Calculated properties

Compound  Symmetry  Functional  Remark  Total (electronic + ionic) dielectric constant  experiment
Sb2SeS2  #12  r2SCAN and r2SCAN+rVV10  -  42.9  -
MgRh2SnO6  #146  DFT-r2SCAN  -  11.8  -
Mg2Ga2Se2S3  P-3m1  r2SCAN and r2SCAN+rVV10  -  10.2  -
SrPd(SeO3)2  #15  DFT-r2SCAN  -  7.3  -
BiMnO(PO4)  #14  r2SCAN+U and HSE06  -  14.2  -
wurtzite cadmium(II) selenide  #186  r2SCAN and r2SCAN+rVV10  -  9.6  static permittivity = 10.6 (wurtzite, 300 K)
BaCeN2  #194  DFT-r2SCAN  -  69.0  -
Sr4Sn3O10  #139  DFT-r2SCAN  -  27.9  -
Ca3BN3  P4/mmm  DFT-r2SCAN  -  15.7  -
RbScCr2O8  #164  DFT-r2SCAN  has imaginary modes  9.2  -
Y2CuAuO4  #187  DFT-r2SCAN  -  10.7  -
Li2In2GeS6  #9  DFT-r2SCAN  -  9.0  -
AgScTe2  P-3m1  r2SCAN and r2SCAN+rVV10  -  25.4  -
Ag4P2S7  #15  DFT-r2SCAN  -  9.8  -
ZnMnWO6  #102  r2SCAN+U and HSE06  -  27.0  -
Zn(IO3)(OH)  #9  r2SCAN and r2SCAN+rVV10  -  8.4  -
LaYZn2As2O2  #99  DFT-r2SCAN  -  24.7  -
Sr2YMoO6  #12  r2SCAN+U and HSE06  -  33.5  -
SrMoF6  R-3  r2SCAN+U and HSE06  -  5.8  -
Ba2In2O5  I-42m  DFT-r2SCAN  -  16.2  -
rock-salt CaO  Fm-3m  DFT-r2SCAN  -  14.0  static permittivity = 11.8 (NaCl type)
cubic pyrochlore calcium pyrotantalate  -  DFT-r2SCAN  -  61.6  Ca2Ta2O7 (monoclinic weberite polytype): static permittivity = 22.6 (ceramic, microwave frequency, corrected for porosity)
Ba3Y2O6  #139  DFT-r2SCAN  -  46.6  -
Fe2TeO6  P42/mnm  r2SCAN+U and HSE06  -  16.7  -
K2GeAs2  Ibam  r2SCAN and r2SCAN+rVV10  -  10.4  -
CdAl4O7  #15  DFT-r2SCAN  -  9.5  -
Cd2OS  #122  DFT-r2SCAN  -  10.9  -
Ba3Sc2F12  #127  DFT-r2SCAN  -  10.8  -
KSmPdO3  #12  DFT-r2SCAN  -  13.1  -
MnAlCrO4 spinel  #74  r2SCAN+U and HSE06  -  9.2  -
Sr2ZnSnO5  Cmc21  DFT-r2SCAN  -  14.5  -
LiBO2 (lithium metaborate)  #14  DFT-r2SCAN  -  5.2  -